triclinic Mo3Fe2NaO12 in #2 was studied in r2SCAN+U, where its elastic modulus c44 equals 20.9 GPa, its elastic modulus c55 equals 14.5 GPa, its elastic modulus c66 equals 17.1 GPa, its elastic modulus c14 equals 5.4 GPa, its elastic modulus c15 equals 12.2 GPa and its elastic modulus c16 equals -11.6 GPa.
LaFe2Si in R-3m was studied in r²SCAN, where its ΔH_f equals -0.25 eV per atom.